Task: estimate the r²SCAN result for the HfW/a-HfO2 interface (remark: a learned potential made the glass; this method failed a lab check: effective work function on HfO₂).
Answer: effective work function 3.49 eV

Q: What does r²SCAN give for the Pb3Cr/a-Al2O3 interface (remark: a learned potential made the glass; this method failed a lab check: effective work function on HfO₂)?
A: The effective work function is 4.12 eV.

Task: estimate the r²SCAN result for the Pt3Be/a-ZrO2 interface (remark: a learned potential made the glass; this method failed a lab check: effective work function on HfO₂).
Answer: effective work function 4.96 eV

Task: estimate the r²SCAN result for Cu3Ga on amorphous HfO2 (remark: a learned potential made the glass; this method failed a lab check: effective work function on HfO₂).
Answer: effective work function 4.01 eV

Task: estimate the r²SCAN result for Ba3Be on amorphous ZrO2 (remark: a learned potential made the glass; this method failed a lab check: effective work function on HfO₂).
Answer: effective work function 3.56 eV

Q: What does r²SCAN give for the PtRu/a-HfO2 interface (remark: a learned potential made the glass; this method failed a lab check: effective work function on HfO₂)?
A: The effective work function is 4.77 eV.

Q: What does r²SCAN give for the niobium trialuminide/a-SiO2 interface (remark: a learned potential made the glass)?
A: The effective work function is 3.86 eV, the work function of the parted electrode is 4.22 eV and the unrelaxed work of separation is 0.555 J/m².

Q: What does r²SCAN give for the AuNi/a-ZrO2 interface (remark: a learned potential made the glass; this method failed a lab check: effective work function on HfO₂)?
A: The effective work function is 4.60 eV.

Q: What does r²SCAN give for Bi3Hf on amorphous ZrO2 (remark: a learned potential made the glass; this method failed a lab check: effective work function on HfO₂)?
A: The effective work function is 3.79 eV.

Q: What does r²SCAN give for Bi3Ta on amorphous SiO2 (remark: a learned potential made the glass)?
A: The effective work function is 4.05 eV, the work function of the parted electrode is 4.05 eV and the unrelaxed work of separation is 0.032 J/m².

Task: estimate the r²SCAN result for the rhenium monosilicide/a-Al2O3 interface (remark: a learned potential made the glass; this method failed a lab check: effective work function on HfO₂).
Answer: effective work function 4.07 eV

Task: estimate the r²SCAN result for the AlLu/a-HfO2 interface (remark: a learned potential made the glass; this method failed a lab check: effective work function on HfO₂).
Answer: effective work function 3.33 eV

Task: estimate the r²SCAN result for Ti3Be on amorphous Al2O3 (remark: a learned potential made the glass; this method failed a lab check: effective work function on HfO₂).
Answer: effective work function 3.86 eV

Q: What does r²SCAN give for the Bi3Ir/a-ZrO2 interface (remark: a learned potential made the glass; this method failed a lab check: effective work function on HfO₂)?
A: The effective work function is 4.32 eV.

Q: What does r²SCAN give for the AlFe/a-ZrO2 interface (remark: a learned potential made the glass; this method failed a lab check: effective work function on HfO₂)?
A: The effective work function is 3.72 eV.

Task: estimate the r²SCAN result for the HfPt/a-Al2O3 interface (remark: a learned potential made the glass; this method failed a lab check: effective work function on HfO₂).
Answer: effective work function 3.95 eV